Computed values

formula; symmetry; system; theory; remark; result
Si vacancy near the interface of a SiO2 layer on 4H-SiC(1-100); -; 3.8 Å into the 4H-SiC from interface 2, at a site bonded to 4 C; HSE06; "one site in one model; one charge is only metastable; this method missed its lab check"; "E(-3/-4) − EV in terms of the 4H-SiC valence band edge 3.33 eV; EC − ε(-3/-4) of 4H-SiC -0.20 eV; ε(-3/-4) − E_VBM, a-SiO2 5.82 eV; E_CBM(a-SiO2) − ε(-3/-4) 1.65 eV"
a free-standing (001) film of 2 cation layers cut from monoclinic (P21/c) Hf0.5Zr0.5O2; -; Hf and Zr in alternate planes, with 2 × (O replaced by 2 F) on each face per 27 Å² cell; r²SCAN+rVV10; not checked against measurements; magnitude of the vacuum-level offset between the two faces 0.06 eV
reaction Ru(Me-amd)2(CO)2* → Ru(Me-amd)(CO)2* + Me-amd* on Ru(0001) precovered with 5.0 CH3 per nm²; -; 1.59 nm² cell, Me-amd: N,N'-dimethylacetamidinate; harmonic transition-state theory on rev-vdW-DF2; "this method missed its lab check on clean surfaces' barriers; any barrier to entering the layer is left out; DFT didn't follow the whole path; may be too fast, as any rise to the separated fragments isn't counted"; common logarithm of the reaction probability per surface collision from the gas phase at 300 °C, layer blocking not included 0.0
beta-gallia; C2/m, No. 12; Zr-Li pair (ZrGa–LiGa), charge 0, spin 1/2, on the Ga site with 4 O at a mean 1.84 Å and the Ga site with 6 O at a mean 2.00 Å, about C1 symmetry, nucleus: Ga with 6 O at 1.92 to 2.07 Å, 2.0 Å from the atom with the most spin; r²SCAN on HSE06 geometries; -; integrated spin magnetization in the atom's Voronoi volume -0.007 electrons
clean (111) surface of Al; -; "reaction Et* + H* → C2H6 (ligand's removal by adsorbed hydrogen; following C2H6 → Et* + H*), 1.10 nm² cell"; r²SCAN+rVV10; -; "E_ZPE(TS) − E_ZPE(initial state) -0.04 eV; zero-point energy correction to the reaction energy to the separated products 0.13 eV"
N_O near the a-Al2O3/a-InGaZn4O7 interface; -; 5.2 Å into the amorphous Al2O3 from interface 1, at a site bonded to 3 Al; HSE06; one site in one model; "M_tot (spin) for charge state -1 0.00 μ_B; d_min of the N atom (bond to Al, q = -1) 1.778 Å; IAO charge of the N atom, charge state -1 -1.14 e"
a shorted capacitor of wurtzite AlN (0001) between Pt(111) electrodes; -; 8 cation planes thick, fcc Pt strained to fit the film, abrupt single-domain model, with 1/3 N removed and 1/3 O added for each outermost cation at its top interface, polarized toward the top interface; r²SCAN+rVV10; not checked against measurements; mean out-of-plane polar shift between the cation and anion sublattices in the bulk 0.59 Å
4H-carborundum; -; Au interstitial (Au_i), 4H polytype, charge -1, on the Si site with 4 C at 1.88 to 1.89 Å, atom: C with 3 Si at 1.81 to 1.82 Å and 1 Au at 2.07 Å, 2.1 Å from the defect; HSE06 ΔSCF on r²SCAN geometries; such values missed their lab check; "C 1s core-level shift relative to the same site in the perfect crystal -1.25 eV; ΔEB(C 1s) relative to the perfect-crystal C site average -1.28 eV"
(100) surface of HfF4; -; ligand transfer F* + SiBr4 → Br* + SiFBr3, which hands Br to a top Hf atom (originally bonded to 6 F), 1.52 nm² cell; r²SCAN+rVV10; "this method missed its lab check on barriers; a more strongly bound state lies off this path; the product has a lower form"; overall activation barrier including product desorption (maximum energy increase from any state to a subsequent one) 0.82 eV
Mg on Al's site in a stack of amorphous Al2O3 between Mo(110) electrodes with 6.2 more O per nm²; -; 9.4 Å from the electrode's outer plane at interface 2, in the amorphous Al2O3, at a site bonded to 4 O, 8.9×10¹³ per cm²; HSE06; "one site in one model; a lone defect's would differ; a hybrid's energy for a metal is a doubtful reference; not checked against measurements"; formation energy at the electrode's Fermi level (against hcp Mg and fcc Al) 1.15 eV
gas-phase oxidative addition Rh(EtCp)(CO) + SiH2Cl2 → RhH(SiHCl2)(EtCp)(CO); -; -; r²SCAN-D4//ωB97X-D3(BJ); the same calculation in ωB97M-V missed its lab check on transition metals' reaction enthalpies; ΔH_rxn at 298 K -245.6 kJ mol⁻¹
PH3* → PH2* + H* on Al/Cu-terminated θ-CuAl2(101); -; -; optB88-vdW//rev-vdW-DF2; not checked against measurements; ΔE_rxn (species adsorbed separately) -0.46 eV
RuCp2 adsorbate on the bare Ni(111) surface; -; coverage 1.20 per nm², intact; r²SCAN+rVV10; "partly dissociated, with a bond stretched by over 18%; at best metastable, as a reacted form is lower in r2SCAN+rVV10"; "total Bader charge summed over the adsorbate atoms, net of nuclear charge -0.38 e; ΔΦ -1.67 eV; magnitude of the net Hirshfeld spin moment on the adsorbate 0.00 μ_B"
Ti atom inserted into amorphous Si3N4; -; charge +4, Fermi level at mid-gap, mean over cells' lowest sites; r²SCAN; "not checked against measurements; a learned potential made the glass; the guest binds to a flaw of the glass in some cells"; "solution energy with bulk titanium as the reference state 3.17 eV; formation energy with μ_Ti set to the energy of an isolated Ti atom -1.47 eV"
trinickel silicide (Ni3Si); Pm-3m, No. 221; Ti diffusion by exchange with a vacancy, on Ni's site, paired with a vacancy of Ni; PBEsol on r²SCAN geometries; "not checked against measurements; an upper bound; activation energies built on it missed their lab check"; "activation energy for migration in three dimensions 1.13 eV; highest saddle-point energy for solute jumps, relative to the most stable solute–vacancy pair 0.34 eV"
TiAlN2 (titanium aluminum nitride); I4_1/amd, No. 141; I at a vacancy trap on the Ti sublattice; r²SCAN; "not checked against measurements; the small cell strains the interstitial, raising its energy; the lone vacancy reconstructs, with one Al atom moved from its own site to a site of Ti"; "base-10 logarithm of the number of vacancies per host atom needed to bind half of the iodine atoms at 100 °C -55.4; base-10 logarithm of the number of vacancies per host atom needed to bind half of the iodine atoms at 400 °C -30.7; base-10 logarithm of the number of vacancies per host atom needed to bind half of the iodine atoms at 800 °C -19.2"
a free-standing (111) film of 6 cation layers cut from monoclinic (P21/c) Hf0.5Zr0.5O2; -; Hf and Zr in alternate planes, bare, doped with 1 Sr for Hf and 1 O vacancy per 49 Å² cell, dopants in the outermost cation layer; one-shot HSE06 on r²SCAN+rVV10 orbitals and geometries; not checked against measurements; E_sol (from rock-salt SrO, releasing m-HfO2) -0.713 eV per Sr
non-crystalline In–Ga–Zn oxide with [In]:[Ga]:[Zn] = 3:1:2; -; "O atom (bonded to 4 In and 1 Zn; to 3 In and 1 Zn without the defect; 3.17 Å from the defect) at an O vacancy (charge +2; the missing O was bonded to 4 In; nearest metals In at 2.3 Å, In at 2.4 Å, In at 2.5 Å, In at 2.6 Å and Ga at 3.5 Å)"; LAK on r²SCAN geometries; "such values missed their lab check; a learned potential made the glass"; ¹⁷O NMR quadrupolar coupling parameter C_Q -1.79 MHz
tungsten monocarbide (WC); P-6m2, No. 187; P interstitial (P_i), P takes a site of C and pushes that atom out, under 1 bar each of PH3 and H2, if no compound forms; PBEsol on rescaled r²SCAN geometries; "not checked against measurements; the small cell strains the interstitial, raising its energy"; "log10 of the phosphorus solubility (atoms per host atom) at 100 °C -76.8; log10 of the phosphorus solubility (atoms per host atom) at 400 °C -42.3; log10 of the phosphorus solubility (atoms per host atom) at 800 °C -26.1"
dissociation of adsorbed AlHF into adsorbed AlH and F on the Al/Ru-terminated RuAl(110) surface; -; -; optB88-vdW//rev-vdW-DF2; this method puts whole depositions too far uphill; ΔE_rxn (species adsorbed separately) 1.34 eV
In3AlAs4 (indium aluminum arsenide); P-43m, No. 215; Pb at the Al position (PbAl), an ordered alloy; r²SCAN+rVV10 with HSE06 band edges; "a further charge may be stable; this method missed its lab check"; "highest thermodynamically stable charge state 1 e; lowest thermodynamically stable charge state 0.00 e"
indium zinc oxide (amorphous, 1 In per 1 Zn); -; Zn atom (bonded to 4 O at 1.93 to 2.05 Å), defect-free, quenched sample 5; HSE06 on r²SCAN geometries; "such values missed their lab check; a learned potential made the glass"; ⁶⁷Zn quadrupolar coupling constant C_Q 17.1 MHz
Si–O scission in Si(OH)3-OH by H3PO4(aq); -; 4 further explicit waters, etchant at 1 mol/L, associative path; LC-ωPBE-D3(BJ)/SMD//B3LYP-D4; this method missed its lab check; "relative Gibbs energy of TS3 (Si-O scission, 25 °C, separated reactants = 0) 49.3 kJ mol⁻¹; free energy of the product complex with respect to the isolated reactants at 25 °C 12.4 kJ mol⁻¹"
aqueous reaction GeF3-OSi(OH)3 + HCl (Ge–O cleavage, Ge silicate cluster model); -; 3 further explicit waters, etchant at 1 mol/L, its parts already together, associative path; ωB97M-V/C-PCM//B3LYP-D4; "this method missed its lab check; no saddle was found, so a constrained structure stands in for it"; Gibbs free energy of the first transition state (Ge-Cl bond formation) relative to the separated reactants at 25 °C 23.2 kJ mol⁻¹